Computed values

amorphous indium-gallium oxide (1:5 In:Ga), Ga atom (bonded to 6 O; to 5 O without the defect; 2.26 Å from the defect) at interstitial H (charge -1; as a hydroxyl; nearest metals Ga at 2.2 Å, Ga at 2.3 Å, Ga at 2.3 Å, Ga at 2.6 Å and Ga at 2.7 Å) | r2SCAN (remark: not checked against measurements; a learned potential made the glass; metals trap two of the electrons, and in HSE06 such forms are almost never as stable as charge +1; includes a lasting rearrangement of the glass; without the cell's charged background, about 0.2 eV higher per unit of positive charge; with the core hole its sign may differ) | Ga 1s XPS binding energy shift (initial-state approximation) referenced to the mean of all Ga sites in the defect-free film -0.15 eV | ΔE_B(Ga 1s, initial state) with respect to the same site in the defect-free cell -0.33 eV